At the r²SCAN+rVV10 level, 58.8SiO$_{2}$·17.6K$_{2}$O·23.5ZnO glass (remark: a learned potential made the glass; the cells have voids) shows a harmonic vibrational heat capacity per unit mass at 100 K of 0.316 J g⁻¹ K⁻¹, a harmonic vibrational heat capacity per unit mass at 150 K of 0.437 J g⁻¹ K⁻¹, a harmonic vibrational heat capacity per unit mass at 200 K of 0.531 J g⁻¹ K⁻¹, a harmonic vibrational heat capacity per unit mass at 250 K of 0.606 J g⁻¹ K⁻¹, a harmonic vibrational heat capacity per unit mass at 300 K of 0.666 J g⁻¹ K⁻¹ and a harmonic vibrational heat capacity per unit mass at 400 K of 0.756 J g⁻¹ K⁻¹.

At the r²SCAN+rVV10 level, 41.8La$_{2}$O$_{3}$·42.6SiO$_{2}$·15.6ZrO$_{2}$ glass (remark: a learned potential made the glass) shows a harmonic vibrational heat capacity per unit mass at 100 K of 0.187 J g⁻¹ K⁻¹, a harmonic vibrational heat capacity per unit mass at 150 K of 0.266 J g⁻¹ K⁻¹, a harmonic vibrational heat capacity per unit mass at 200 K of 0.323 J g⁻¹ K⁻¹, a harmonic vibrational heat capacity per unit mass at 250 K of 0.366 J g⁻¹ K⁻¹, a harmonic vibrational heat capacity per unit mass at 300 K of 0.397 J g⁻¹ K⁻¹ and a harmonic vibrational heat capacity per unit mass at 400 K of 0.440 J g⁻¹ K⁻¹.

According to r²SCAN+rVV10, Sn$_{10}$As$_{50}$Sb$_{7}$Te$_{33}$ glass (remark: a learned potential made the glass) has a harmonic vibrational heat capacity per unit mass at 500 K of 0.246 J g⁻¹ K⁻¹ and a harmonic vibrational heat capacity per unit mass at 600 K of 0.247 J g⁻¹ K⁻¹.

At the r²SCAN+rVV10 level, Ge$_{38}$As$_{31}$Te$_{31}$ glass (remark: a learned potential made the glass) shows a harmonic vibrational heat capacity per unit mass at 500 K of 0.272 J g⁻¹ K⁻¹ and a harmonic vibrational heat capacity per unit mass at 600 K of 0.273 J g⁻¹ K⁻¹.

At the r²SCAN+rVV10 level, Zr$_{0.92}$La$_{0.08}$O$_{1.627}$N$_{0.222}$ glass (remark: a learned potential made the glass) shows a harmonic vibrational heat capacity per unit mass at 500 K of 0.515 J g⁻¹ K⁻¹ and a harmonic vibrational heat capacity per unit mass at 600 K of 0.531 J g⁻¹ K⁻¹.

According to r²SCAN+rVV10, Si$_{13}$C$_{76}$H$_{11}$ glass (mass density 2.265 g cm⁻³) (remark: a learned potential made the glass) has a harmonic vibrational heat capacity per unit mass at 100 K of 0.169 J g⁻¹ K⁻¹, a harmonic vibrational heat capacity per unit mass at 150 K of 0.331 J g⁻¹ K⁻¹, a harmonic vibrational heat capacity per unit mass at 200 K of 0.498 J g⁻¹ K⁻¹, a harmonic vibrational heat capacity per unit mass at 250 K of 0.657 J g⁻¹ K⁻¹, a harmonic vibrational heat capacity per unit mass at 300 K of 0.803 J g⁻¹ K⁻¹ and a harmonic vibrational heat capacity per unit mass at 400 K of 1.05 J g⁻¹ K⁻¹.

According to r²SCAN+rVV10, amorphous Ti63Nb24La13 oxide (remark: a learned potential made the glass) has a harmonic vibrational heat capacity per unit mass at 500 K of 0.652 J g⁻¹ K⁻¹ and a harmonic vibrational heat capacity per unit mass at 600 K of 0.675 J g⁻¹ K⁻¹.

According to r²SCAN+rVV10, amorphous As34Sb8Te58 (remark: a learned potential made the glass) has a harmonic vibrational heat capacity per unit mass at 100 K of 0.182 J g⁻¹ K⁻¹, a harmonic vibrational heat capacity per unit mass at 150 K of 0.204 J g⁻¹ K⁻¹, a harmonic vibrational heat capacity per unit mass at 200 K of 0.214 J g⁻¹ K⁻¹, a harmonic vibrational heat capacity per unit mass at 250 K of 0.219 J g⁻¹ K⁻¹, a harmonic vibrational heat capacity per unit mass at 300 K of 0.222 J g⁻¹ K⁻¹ and a harmonic vibrational heat capacity per unit mass at 400 K of 0.224 J g⁻¹ K⁻¹.

According to r²SCAN+rVV10, 42.9Nb$_{2}$O$_{5}$·47.1HfO$_{2}$·10TeO$_{2}$ glass (remark: a learned potential made the glass) has a harmonic vibrational heat capacity per unit mass at 100 K of 0.162 J g⁻¹ K⁻¹, a harmonic vibrational heat capacity per unit mass at 150 K of 0.241 J g⁻¹ K⁻¹, a harmonic vibrational heat capacity per unit mass at 200 K of 0.303 J g⁻¹ K⁻¹, a harmonic vibrational heat capacity per unit mass at 250 K of 0.348 J g⁻¹ K⁻¹, a harmonic vibrational heat capacity per unit mass at 300 K of 0.383 J g⁻¹ K⁻¹ and a harmonic vibrational heat capacity per unit mass at 400 K of 0.427 J g⁻¹ K⁻¹.

According to r²SCAN+rVV10, 73.4SnO$_{2}$·15.2In$_{2}$O$_{3}$·11.4Ga$_{2}$O$_{3}$ glass (remark: a learned potential made the glass) has a harmonic vibrational heat capacity per unit mass at 100 K of 0.163 J g⁻¹ K⁻¹, a harmonic vibrational heat capacity per unit mass at 150 K of 0.242 J g⁻¹ K⁻¹, a harmonic vibrational heat capacity per unit mass at 200 K of 0.304 J g⁻¹ K⁻¹, a harmonic vibrational heat capacity per unit mass at 250 K of 0.350 J g⁻¹ K⁻¹, a harmonic vibrational heat capacity per unit mass at 300 K of 0.384 J g⁻¹ K⁻¹ and a harmonic vibrational heat capacity per unit mass at 400 K of 0.428 J g⁻¹ K⁻¹.

At the r²SCAN+rVV10 level, 68.1In$_{2}$O$_{3}$·18.5SnO$_{2}$·13.4ZnO glass (remark: a learned potential made the glass) shows a harmonic vibrational heat capacity per unit mass at 100 K of 0.167 J g⁻¹ K⁻¹, a harmonic vibrational heat capacity per unit mass at 150 K of 0.242 J g⁻¹ K⁻¹, a harmonic vibrational heat capacity per unit mass at 200 K of 0.298 J g⁻¹ K⁻¹, a harmonic vibrational heat capacity per unit mass at 250 K of 0.339 J g⁻¹ K⁻¹, a harmonic vibrational heat capacity per unit mass at 300 K of 0.367 J g⁻¹ K⁻¹ and a harmonic vibrational heat capacity per unit mass at 400 K of 0.403 J g⁻¹ K⁻¹.

At the r²SCAN+rVV10 level, Si$_{30}$B$_{6}$C$_{50}$H$_{14}$ glass (mass density 2.181 g cm⁻³) (remark: a learned potential made the glass) shows a harmonic vibrational heat capacity per unit mass at 500 K of 1.18 J g⁻¹ K⁻¹ and a harmonic vibrational heat capacity per unit mass at 600 K of 1.28 J g⁻¹ K⁻¹.